Computed values

According to MACE-MPA-0 (machine-learned potential), monoclinic Ag₂HgSiSSe₃ in Cm has a formation energy from the elements of -0.29 eV/atom. At the r2SCAN+D3(BJ) level, trigonal ZrSe₂O₆ in P-3m1 (+1.5% isotropic strain within the (0001) plane) shows an average volume per atom of 15.8 Å³/atom. According to r2SCAN, orthorhombic CaMn₂O₅ in Pmmn (remark: not the ground state) has a ρ_calc of 4.580 g cm⁻³, an average nearest-neighbour interatomic distance of 1.890 Å, a lattice parameter along the a axis of 3.729 Å, a b of 11.61 Å, a c lattice constant of 3.852 Å and an average distance from the Mn site to the atoms in its nearest-neighbour shell of 1.751 Å. At the vdW-DF-C09 level, TiV3Cr8 in P-4m2 shows a mean density of states in a window of roughly ±0.4 eV centred on EF of 1.073 states/eV per atom. At the r2SCAN+D3(BJ) level, monoclinic C₅H₄N₂Se₂ in P2₁/m (0.5 GPa) shows a computed band gap Eg of 0.00 eV. According to PBEsol, Pb3Mg2S5 in I4/mmm has a hole effective mass (harmonic mean over directions) of 0.191 m₀. At the r2SCAN level, Ca3Ga3Si2SbO14 in P321 (+3% biaxial strain in the (0001) plane, other dimensions held) (remark: doubtful) shows a hole effective mass (harmonic mean over directions) of 3.742 m₀. At the optB88-vdW level, tetragonal Nb₂MoRu₄Ag in P4/mmm (-3% isotropic strain within the (001) plane) shows a mean density of states in a window of roughly ±0.2 eV centred on EF of 0.846 states/eV per atom. According to SOGGA11-X, Li2Al2SeS3 in P1 (P1 order with 58% unlike pairs) (remark: doubtful: it includes the strain energy of another functional's geometry) has an energy relative to the ordered C2 structure of 82.64 meV/atom. At the HSE06 level, LaNi7O12 in Im-3 (at 3 GPa) shows a total magnetic moment per atom of 0.35 μB/atom. At the PBEsol level, HfSc2Cu in P4/mmm shows an incompressibility of 87 GPa. At the PBEsol level, trigonal Hg₂ZnSeTe₂ in P3m1 (2 GPa) shows a R at 589 nm of 36.90 %, a 589 nm refractive index of 3.482, a 193 nm refractive index of 1.492 and an extinction coefficient k at 193 nm of 2.164. According to HSE06+D3, orthorhombic Cl in Pbca (4 GPa) has a computed smallest valence-to-conduction band gap at the same k-point of 3.597 eV and a hole effective mass (harmonic mean over directions) of 1.953 m₀. According to vdW-DF-cx, orthorhombic Lu₆Zn₄CdSi in Cmmm (using the Sc₆Zn₄CdSi cell parameters) has a mean density of states in a window of roughly ±0.4 eV centred on EF of 0.645 states/eV per atom. At the LDA level, monoclinic Pb₂BiNbO₆ in C2/m shows a formation energy from the elements of -1.96 eV/atom. According to r2SCAN0, FrLiHgS2 in I-4m2 (on the lattice of FrLiHgSe2) has a computed smallest valence-to-conduction band gap at the same k-point of 2.681 eV and a median optical transition energy of 7.437 eV. According to PBEsol, In5GaN3Sb3 in P3m1 has an average volume per atom of 20.9 Å³/atom. According to HSE06+D3, trigonal SiP₂O₆F₂ in P-3 (-0.75% isotropic strain within the (0001) plane) has a computed band gap Eg of 8.61 eV. According to rVV10, orthorhombic CH₃Cl in Cmc2₁ has an electron effective mass m* of 0.87 m₀. At the PBEsol level, rhombohedral Zr₂WTi₂C₅ in R3m (under uniaxial strain of +1% in the [0001] direction) shows a mean density of states in a window of roughly ±0.2 eV centred on EF of 0.250 states/eV per atom, a strain energy of 1.382 meV/atom and a uniaxial stress (+ tensile, − compressive) of 4.174 GPa. At the LDA level, TaCo4Al3 in P4/mmm shows a formation energy from the elements of -0.57 eV/atom. According to r2SCAN-L, cubic inverse perovskite Ca₃GeO (1 GPa) has a threshold energy for strong absorption (10 per micrometer) of 1.030 eV, a R at 589 nm of 35.16 %, a 589 nm refractive index of 3.317, an extinction coefficient k at 589 nm of 1.351, a 193 nm refractive index of 1.228 and an extinction coefficient k at 193 nm of 1.510. According to MACE-MPA-0 (machine-learned potential), cubic Ba₃IrO₆ in Fm-3m has a C11 of 192.0 GPa, a C12 of 38.17 GPa and a C44 of -67.55 GPa. At the LDA level, wurtzite-stannite Cu₂ZnSiSe₄ (0.5 GPa) shows a computed band gap Eg of 0.56 eV. In the lab, Cu2ZnSiSe4 (wurtz-stannite, Pmn21) at ambient pressure shows a band gap of 2.2 eV (indirect, E parallel to c, extrapolated to 0 K). According to r2SCAN, monoclinic V₅Se₂S₂ in C2/m (+2.4% isotropic strain within the (001) plane) has a mean density of states in a window of roughly ±0.2 eV centred on EF of 0.675 states/eV per atom, a strain energy of 12.51 meV/atom and an average in-plane stress (tensile positive) of 5.251 GPa. According to HSE06, monoclinic TaTi₃Al₈ in Cm (remark: doubtful: it includes the strain energy of another functional's geometry) has a formation energy from the elements of -0.45 eV/atom. According to PET-OMAD-S (machine-learned potential), triclinic ordered CoPTe₀.₆₂₅Se₀.₃₇₅ in P1 (-1% isotropic strain within the (001) plane) has an average volume per atom of 15.4 Å³/atom. According to HSE06, tetragonal PbSn₂Mg₂Te₅ in I4mm has a computed band gap Eg of 0.64 eV. At the rev-vdW-DF2 level, trigonal ordered GeWS₁.₅Se₂.₅ in P3m1 shows a mean density of states in a window of roughly ±0.4 eV centred on EF of 0.366 states/eV per atom. At the HSE06 level, tetragonal SnPb₄S₂Te₃ in I4mm (biaxially strained by +1.6% in the (001) plane, cell otherwise fixed) shows an average nearest-neighbour interatomic distance of 2.948 Å, a minimum distance from Te to its nearest neighbors of 3.080 Å and a longest Te–neighbour distance in the first coordination sphere of 3.642 Å. According to rVV10, triclinic C₅H₃BrN₂Te₂ in P1 (4 GPa) has an electron effective mass m* of 0.21 m₀. According to vdW-DF, monoclinic TeBr₃ in Cm has an average volume per atom of 38.5 Å³/atom.